Computed values

HISS run on tetragonal SrTiO3 (space group I4/mcm), substitutional magnesium on the titanium site (Mg_Ti), total magnetic moment 0 μB for q = 0 and 1 μB for q = -1, metastable configuration at q = -1 (remark: one charge is never the lowest (negative U); depends on the cell's size; may include a distortion of the host itself) finished: offset ΔQ of the potential energy curve minima for charge states 0 and -1 = 5.97 amu^½ Å, max. atomic displacement, 0/-1 = 1.18 angstrom
HSE06-D3(BJ)//r2SCAN+rVV10 run on bulk CuCl (space group F-43m), etch reaction CuCl(s) + THF(g) → CuCl(THF)(g) (remark: only r2SCAN+rVV10 has a lab check's verdict) finished: overall ΔE per removed atom = 1.17 eV
r2SCAN+rVV10 run on a-SiO2 (1 OH per 6 Si, Si36O75H6 supercell), reaction Si-O + HBr → Si-Br + H-O of one molecule with one Si-O bond, one 1.61 Å bond taken as typical, in a 170° Si–O–Si linkage with 4 O on the attacked Si and 2 Si on the leaving-group O, once the product has formed (remark: the glass is a bond-switching model; the attacked bond doesn't fully break) finished: QTAIM charge of the attacked Si center = 3.15 e, net Bader charge on the departing O = -1.52 e, Bader charge of the molecule-derived Br = -0.66 e, net Bader charge on the transferring H = 0.66 e
PBEsol run on Ta at the Σ3 (111)[1-10] symmetric tilt grain boundary in fcc Ir, one solute atom per 0.77 nm² (remark: only its sign in r2SCAN was checked against measurements) finished: effect of solute on work of separation, per solute atom, Rice-Wang (positive = cohesion-enhancing, negative = embrittling), ground-state solute site on either fracture surface = -0.28 eV
PBE0-D4//rev-vdW-DF2 run on solid Ni(tBu-dad)2, molecular crystal, space group P21/c (remark: the same calculation in rev-vdW-DF2 missed its lab check on differences between like compounds) finished: electronic sublimation energy (no vibrational corrections) = 103.9 kJ mol⁻¹, solid-to-gas enthalpy change at 298 K = 101.0 kJ mol⁻¹, D4 dispersion correction to the static sublimation energy = 125.5 kJ mol⁻¹
dielectric-dependent r2SCAN hybrid on r2SCAN geometries run on Si (space group Fd-3m), interstitial sulfur atom at a 90° Shockley partial dislocation, Burgers vector 1/6⟨112⟩, line along ⟨110⟩, glide plane (111), core structure: glide set, with the single-period reconstruction, one defect per 15.4 Å of line (remark: the same calculation in r2SCAN missed its lab check) finished: defect–dislocation binding energy for q = 0, positive for attraction = 1.71 eV
DD-r2SCAN run on monoclinic HfO2 (space group P21/c), C on O's site next to a vacancy of O, on the O site with 4 Hf neighbours at a mean 2.20 Å and the O site with 4 Hf neighbours at a mean 2.20 Å, net spin 1 μB at charge -1 and 0 μB at charge -2, in a metastable form at charge -1 (remark: the host also self-traps holes; such values missed their lab check) finished: spectral width of the emission at T = 0 K (h⁺ capture, initial q = -2) = 0.48 eV
r2SCAN run on VN (space group P-6m2), vacancy-assisted platinum migration, substitutional on the N site, paired with a N vacancy, chemical potentials limited by the elemental phases or spontaneous vacancy formation, competing compounds neglected (remark: this method missed its lab check; may not be converged with the cell's size; an upper bound; diffusion in real samples may be far faster) finished: activation energy of diffusion with equilibrium vacancies, V-rich = 3.72 eV, activation energy of diffusion with equilibrium vacancies, N-rich = 6.43 eV
PBE0-D3(BJ)//ωB97X-D3(BJ) run on gas-phase dissociative electron attachment e⁻ + Ga(NH2)(NHtBu)2 → Ga(NH2)(NHtBu)⁻ + NHtBu (remark: not checked against measurements) finished: 0 K thermochemical threshold energy = 1.95 eV
r2SCAN+rVV10 with PBEsol's Born charges and ε∞ run on perovskite (CaTiO3)_8 containing 1 Ca-site Na and 1 O-site F, most favorable arrangement found, cell and ions relaxed, space group Pm, pseudo-cubic axes with a ≤ b ≤ c, monodomain fixed-strain response at 0 K (remark: this method missed its lab check; the perovskite cell's tilts and polarity may come from its cation order; functionals disagree over twofold along one direction; the cell is polar, so this may be a frozen ferroelectric's response; its force constants are noisier than usual; r2SCAN+rVV10 overestimates undoped CaTiO3's permittivity) finished: smallest eigenvalue of the static dielectric tensor = 66.5, middle eigenvalue of ε_static = 204, largest eigenvalue of the static dielectric tensor = 222
ωB97M-V/SMD//B3LYP-D4 run on initial intermediate in the rupture of the Si-N bond of SiF3-NHSiH3, a molecular model of silicon nitride, by the HF2⁻ anion in water, 4 further explicit waters, etchant at 1 mol/L, associative path; at this point: adduct finished: Si(central)–N(leaving) Wiberg index = 0.74, IAO partial charge of the central Si = 2.00 e, leaving N atom charge (IAO) = -1.18 e
r2SCAN+rVV10 with HSE06 band edges run on BiSbTe3 (space group P2/m), substitutional ruthenium on the antimony site (Ru_Sb), alloy with an ordered atomic arrangement (remark: this method missed its lab check) finished: highest stable charge state = 0.00 e, minimum stable charge state = -1 e
r2SCAN ΔSCF on HSE06 geometries run on N-incorporated SiO2 on 4H-SiC(11-20), N atom (bonded to 1 C at 1.56 Å and 2 Si at 1.77 to 1.80 Å; bonded to the added C; 1.1 Å into the 4H-SiC from the interface) at C on Si's site (charge 0; 2.3 Å into the 4H-SiC from the interface) in a stack (remark: atoms' shifts narrowly missed their lab check; one small model of the interface) finished: ΔE_B(N 1s) relative to the same atom in the defect-free system = 0.35 eV
RPBE//rev-vdW-DF2 run on dissociation of adsorbed HCOOH to adsorbed COOH and H on Mo(110) with 2.3 preadsorbed acetylacetonate ligands per nm², 1.75 nm² cell, acac: acetylacetonate (remark: the layer has a lower arrangement that the search missed; the saddle is mainly another motion than the bond's breaking) finished: activation energy of the reverse reaction from the separately adsorbed products = 0.55 eV
rev-vdW-DF2 run on SiH2I2 adsorbed on Si-terminated TaSi2(10-12) precovered with 9.2 Cl per nm², 1.53 nm² cell (remark: the surface itself rearranges; the layer rearranges into a lower form than its reference; it may split as it lands; may include a further rebuilding of the surface; the layer is metastable) finished: net atoms-in-molecules (AIM) charge of the adsorbate = 0.04 e, ΔΦ (after minus before adsorption) = 0.03 eV, highest harmonic vibrational frequency of the adsorbate = 2207 cm-1
r2SCAN ΔSCF on r2SCAN+rVV10 geometries run on bare Ta(110), surface Ta atom (bonded to 10 Ta, and to Cl of the adsorbate; level with the adsorbate-free surface's top heavy atom; one of 4 alike) beside the adsorbed product of the step HfCl4 → HfCl3* + Cl*, coverage 0.81 per nm² (remark: its lab check passed, but had no case like this; the product may have lower forms) finished: Ta 4f7/2 core-level binding energy (CLBE, Fermi-level reference, aligned to one measured peak) = 22.03 eV, Ta 4f7/2 core-level shift with respect to the substrate line = 0.47 eV, initial-state contribution to the Ta 4f7/2 core-level shift relative to the substrate peak = 0.55 eV, final-state (screening) contribution to the Ta 4f7/2 binding energy shift from the substrate line = -0.08 eV
TASK on r2SCAN geometries run on P6₃mc phase of ZnO with 1.39% of its zinc atoms replaced by tantalum (5.9×10²⁰ cm⁻³), regular array of uncharged dopant atoms, r2SCAN-optimized cell of the undoped host, site point group 3m, spin-orbit effects omitted (remark: not checked against measurements; another form is close in energy, and other methods may prefer it) finished: computed center of gravity of the in-gap impurity band relative to the valence-band maximum = 1.42 eV, computed lower edge of the in-gap impurity band relative to the VBM = 1.25 eV, computed in-gap impurity band maximum above the valence band edge = 1.46 eV, filling fraction of the dopant-induced band in the gap = 100 %, Ta-projected weight of the in-gap impurity band = 3 %, percentage of the dopant-induced band in the gap residing on the atoms next to tantalum = 1 %
HSE06 run on amorphous HfO2 on amorphous SiO2, Hf atom (bonded to 2 H at 1.88 to 1.92 Å and 5 O at 2.01 to 2.33 Å; bonded to the added H; 1.4 Å into the amorphous HfO2 from the interface) at an O vacancy with added 2 H (charge -2; 1.1 Å into the amorphous HfO2 from the interface) in a stack (remark: one small model of the interface) finished: IAO partial charge on Hf in the ground state = 1.12 e
r2SCAN run on NbSi2 (space group P6222), cleavage fracture on (0001) planes, C40-type, cleavage between two mixed Nb–Si planes spaced 2.19 Å apart finished: number of broken bonds per unit area = 30.1 per nm², P-wave modulus perpendicular to the plane = 458 GPa
r2SCAN with HSE06 band edges run on MgZn7Se8 (space group F-43m), N on Se's site, an ordered alloy, on the 16e site with 3 Zn + 1 Mg neighbours at a mean 2.47 Å, in the growth that favours it most, with chemical potentials relative to the elements of -1.03 eV for N and -1.7 eV for Se (remark: the defect may not keep this charge in a larger cell; not checked against measurements) finished: charge-state +2 formation energy (E_F at the VB maximum) = 3.47 eV
DD-PBE0 on HSE06 geometries run on α-Al2O3, substitutional nitrogen on the oxygen site complexed with substitutional fluorine on the oxygen site (N_O–F_O), charge +1, spin 1/2, about C1 symmetry, nucleus: N with 4 Al at 1.88 to 2.10 Å, part of the defect and with the most spin finished: ¹⁴N Fermi contact hyperfine constant = 21.3 MHz, nitrogen-14 anisotropic hyperfine parameter (A∥ − a)/2 = 38.8 MHz, ¹⁴N quadrupole coupling constant e²qQ/h = 6.08 MHz, spin-up minus spin-down electron count in the atom's Voronoi cell = 0.828 electrons
PBEsol on HSE06 geometries run on ordered Hf0.5Zr0.5O2 (space group Pc), substitutional tantalum on the hafnium site complexed with substitutional strontium on the hafnium site (Ta_Hf–Sr_Hf), polar orthorhombic phase, Hf and Zr in alternate (001) planes, charge 0, spin 1/2, about C1 symmetry, nucleus: Ta with 7 O at 1.85 to 2.28 Å, part of the defect, 3.74 Å from the atom with the most spin (remark: transition-metal guests' couplings missed their lab check; this charge is never the stable one; the isotropic part lacks core polarization) finished: A_dip(¹⁸¹Ta) (A∥ = A_iso + 2A_dip) = 0.08 MHz
r2SCAN run on amorphous Ga-Zn oxide (Ga:Zn = 2:1), O atom (bonded to 1 Ga and 2 Zn; 3.19 Å from the defect) at interstitial H (charge -1; as H on metal; nearest metals Zn at 1.7 Å, Zn at 1.7 Å, Ga at 2.5 Å, Ga at 3.1 Å and Ga at 3.3 Å) (remark: such values missed their lab check; a learned potential made the glass; usually not the lowest form at this charge; includes a lasting rearrangement of the glass) finished: ¹⁷O quadrupole coupling constant (C_Q) = 4.70 MHz, quadrupolar asymmetry parameter η_Q = 0.80
HSE06 run on interstitial N near the interface of SiO2 on Si3N4, 5.6 Å into the amorphous SiO2 from interface 1, bonded to 1 O + 1 Si at charge 0, bonded to 1 O + 2 Si at charge -1 (remark: one site in one model; this method missed its lab check) finished: isotropic HFCC (14N) of the atom with the largest spin population, charge state 0 = 29.2 MHz